* ordered In0.75Ga0.25Se, nanosheet, uniaxially strained in-plane by +2.4%, normal to a shortest lattice vector: DFT-PBE in-plane transverse strain -0.578 %
* GeBiSbTe4, nanosheet, +1.5% uniaxial strain along the shortest lattice vector: DFT-PBEsol in-plane transverse strain -0.358 %
* Bi2AsSb3Se4Te5, sheet, +2.4% uniaxial strain along a shortest lattice vector: DFT (LDA) in-plane transverse strain -0.613 %
* SnSSe, nanosheet, uniaxially strained in-plane by +2.25%, normal to a shortest lattice vector: DFT-PBE in-plane transverse strain -0.497 %
* ordered Mo0.5W0.5S2, nanosheet, uniaxially strained in-plane by +3%, normal to a shortest lattice vector: DFT-PBE in-plane transverse strain -0.629 %
* MnFeSSe, nanosheet, uniaxially strained in-plane by -1.2%, normal to a shortest lattice vector: DFT-PBEsol (remark: doubtful) in-plane transverse strain 0.207 %
* ordered W0.25Mo0.75S2, nanosheet, +1.5% uniaxial strain along the shortest lattice vector: DFT-r2SCAN in-plane transverse strain -0.381 %
* tungsten disulfide, nanosheet, uniaxially strained in-plane by +0.75%, normal to a shortest lattice vector: DFT-PBE in-plane transverse strain -0.122 %
* MgFeClBr3, nanosheet, uniaxially strained in-plane by +1%, normal to a shortest lattice vector: DFT-PBEsol in-plane transverse strain -0.250 %
* ordered Mg0.5Cd0.5Cl2, nanosheet, uniaxially strained in-plane by +1%, normal to a shortest lattice vector: DFT-PBEsol in-plane transverse strain -0.289 %
* HfZrO3Te, nanosheet, +2% uniaxial strain along the shortest lattice vector: DFT-PBEsol in-plane transverse strain -0.303 %
* In3Al2GaSe4Te2, nanosheet, +1.5% uniaxial strain along the shortest lattice vector: DFT-PBEsol in-plane transverse strain -0.388 %
* CaCdCl4, nanosheet, uniaxially strained in-plane by -1.5%, normal to a shortest lattice vector: DFT-PBE in-plane transverse strain 0.423 %
* Sb2Te3, sheet, +1% uniaxial strain in its plane, at right angles to a shortest lattice vector: DFT (LDA) in-plane transverse strain -0.150 %
* ordered Hf0.5Zr0.5Se2, nanosheet, -3% uniaxial strain along the shortest lattice vector: DFT-PBEsol in-plane transverse strain 0.549 %
* SnZnSSe, nanosheet, uniaxially strained in-plane by +1%, normal to a shortest lattice vector: DFT-PBEsol in-plane transverse strain -0.281 %